With DFT (LDA), we obtain for polar orthorhombic (Pca21) HfO2 with Se on 3.12% of the anion sites (stress-free, Hf32O62Se2 cell) (remark: not checked against measurements) a lattice constant a of 5.222 Å, a lattice parameter b of 5.023 Å and a lattice parameter c of 5.017 Å. Calculations on the recoil ejection of N from the surface of GaN(0001) surface with F at three-quarter coverage with respect to the top Ga layer (N atom 2.34 Å below the topmost atom, with 4 N-Ga bonds to the surface, 11.44 eV recoil along the outward surface normal, 1.05 nm² cell, 0 K, single trajectory) with r²SCAN molecular dynamics yield a ΔE_pot at 56.39 fs of 8.77 eV and a ΔE_pot at 71.01 fs of 9.11 eV. With DD-PBE0 on HSE06 geometries, we obtain for a substitutional yttrium impurity at the zirconium site adjacent to a substitutional lanthanum impurity at the zirconium site (Y_Zr–La_Zr) in monoclinic ZrO2 (charge -1, spin 1/2, about C1 symmetry, nucleus: Zr with 7 O at 2.04 to 2.34 Å, 4.02 Å from the atom with the most spin) (remark: this charge is never the stable one; the isotropic part lacks core polarization) a ⁹¹Zr dipolar hyperfine term T (A∥ = a_iso + 2T) of -3.88 MHz. With r²SCAN + one-dimensional multiphonon theory with HSE06 coupling, we obtain for W on Al's site in wurtzite AlN [P63mc] (net spin 4 μB at charge -1 and 5 μB at charge -2) (remark: the carrier changes its orbital on the way; such values missed their lab check badly, and real capture can be far faster) a direct multiphonon-emission cross section for conduction-band electron capture at 300 K, q = -1 of 2.6e-19 cm². With PBEsol on HSE06 geometries, we obtain for a substitutional yttrium impurity at the aluminum site adjacent to a substitutional carbon impurity at the aluminum site (Y_Al–C_Al) in alpha-Al2O3 (charge 0, spin 1/2, about C1 symmetry, nucleus: Al with 6 O at 1.78 to 2.18 Å, 3.16 Å from the atom with the most spin, mean of 2 alike) (remark: the isotropic part lacks core polarization) a ²⁷Al Fermi contact coupling A_iso of 21.2 MHz and a ²⁷Al dipolar hyperfine coupling b (A∥ = a_iso + 2b) of 1.55 MHz. With RPBE//rev-vdW-DF2, we obtain for the reaction SiH3Cl* → SiH3* + Cl* on Si-terminated IrSi(011) (axes b < a < c) precovered with 4.4 PF3 per nm² (1.57 nm² cell) (remark: not checked against measurements; an adsorbed state may be short-lived) a surface reaction energy ΔE, each adsorbate in its own cell of 0.30 eV. With DD-PBE0 on HSE06 geometries, we obtain for the carbon self-interstitial adjacent to a germanium substitutional (C_i–Ge_C) in cubic diamond (C) (defect charge +1, electron spin 1/2, point symmetry ~C1) a sum of C atomic spin populations of 0.99 electrons and a sum of Ge atomic spin populations of 0.01 electrons. With RPBE on r²SCAN geometries, we obtain for Sn on W's site in W2C [P-31m] (rich limits set by the pure elements or spontaneous vacancies, ignoring other compounds) (remark: not checked against measurements) a defect formation energy of dissolved Sn, W-rich chemical potentials, bulk Sn reference of 3.36 eV and a defect formation energy of dissolved Sn, C-rich chemical potentials, bulk Sn reference of 3.31 eV. With DFT (r2SCAN), we obtain for 4H-SiC (P63mc) with Bi on 0.781% of the C sites (3.8×10²⁰ cm⁻³) (periodic array of neutral dopants, site beside 4 Si (hexagonal), at the undoped r2SCAN lattice, site symmetry 3m, no spin-orbit coupling) (remark: not checked against measurements; another form is close in energy, and other methods may prefer it; its carriers are neither clearly free nor bound) a computed average minority-spin Bi p-level energy in the gap above the valence-band edge of 0.34 eV, a computed lowest energy of the minority-spin Bi p-like state in the forbidden gap, measured from the valence-band maximum of 0.11 eV, a computed highest energy of the minority-spin Bi p-like gap state above the top of the valence band of 0.59 eV, an occupation of the Bi p level in the gap, minority spin of 100 % and a Bi weight of the minority-spin Bi p gap level of 27 %. With DFT (r2SCAN), we obtain for an added chlorine atom in amorphous Ta50C25N25 (in one cell, at the highest saddle of the easiest endless path, with nearby atoms Ta 2.34, Ta 2.35, Ta 2.35, N 2.57, Ta 2.57 Å away, without zero-point energy) (remark: not checked against measurements; the glass itself settled at a site, which makes this unsure; a most stable site has a host atom moved to another place, and a lower one may have been missed; for H in metallic glasses such barriers are mostly above the measured ones; a learned potential made the glass) an energy barrier to diffusion E_diff of 3.79 eV. Calculations on interstitial silicon (Si_i) in rhombohedral LaAlO3 with hybrid DFT (HSE06) (remark: a further charge may be stable; a lower state may be missing; this method missed its lab check) yield an upper limit of the stable charge-state range of 4 e and a lowest stable net charge of 0.00 e. Calculations on a substitutional germanium impurity at the nickel site (Ge_Ni) in Ni2Al3 [P-3m1, #164] with DFT (r2SCAN) yield a Bader charge on Ge of -1.82 e, an atomic magnetic moment of germanium of 0 μB, a relaxation volume of 8.4 Å³, a minimum Ge-Al distance of 2.54 Å and a minimum Ge-Ni distance of 2.63 Å.